DFT results

According to DFT (r2SCAN), Li$_7$Ti$_2$S$_6$ (R$\bar{3}$) (remark: the magnetic order is undecided) has a maximum local moment m$_{max}$ of 1.15 Bohr magnetons, a saturation magnetisation μ_0M_s of 0.15 T and an E(lowest non-FM order) − E(FM) of 0.0 meV per magnetic atom.
At the r²SCAN+D4 level, BiGaSe$_2$ (R$\bar{3}$m) shows a bulk modulus B$_0$ of 41 GPa.
At the r²SCAN+rVV10 level, Hf$_3$O$_7$ (C2/m) shows a density of 9.23 g/cm^3, a decomposition energy ΔE$_d$ (compound minus competing phases) of 55 meV/atom and an E$_{coh}$ of 7.43 eV per atom.
At the r²SCAN+rVV10 level, B2O3 (P1) shows a net magnetic moment μ of 0.00 μB per atom.
According to DFT (r2SCAN), BaCa$_2$(AsO$_4$)$_2$ (R$\bar{3}$) has a formation energy of -2.49 eV per atom.
At the hybrid DFT (HSE06) level, CoO (Cccm) shows a formation energy of -1.25 eV per atom. When CoO (Fm-3m) is measured, the formation enthalpy is -55.2 kcal/mol (298 K).
According to hybrid DFT (HSE06), B$_4$C (Cmc2$_1$) has a computed minimum direct energy gap of 4.28 eV. Experimentally, B4C (R-3m) has a band gap of 2.09 eV (boron carbide, exact stoichiometry not stated; later revised value).
At the DFT (r2SCAN) level, PdGa2O5 (P2/m) shows an atomic volume of 11.0 Å³ per atom.
According to DFT (r2SCAN), Hf$_2$MoO$_5$ (P$\bar{1}$) has a maximum local moment m$_{max}$ of 0.64 Bohr magnetons and a saturation magnetisation μ_0M_s of 0.00 T.
According to r²SCAN+rVV10, CsBiSe$_2$ (R$\bar{3}$m) has a shear modulus of 20 GPa and an E-modulus of 52 GPa.
According to DFT (r2SCAN), Ti$_5$C$_2$S (P6$_3$/mmc) has a maximum local moment m$_{max}$ of 1.03 Bohr magnetons, a saturation magnetisation μ_0M_s of 0.00 T, a magnitude of the spin polarisation of the Fermi-level density of states of 0.00 % and an E(lowest non-FM order) − E(FM) of -38 meV per magnetic atom.
According to r²SCAN+U, TiTcO4 (P21/c) has an atomic volume of 10.8 Å³ per atom.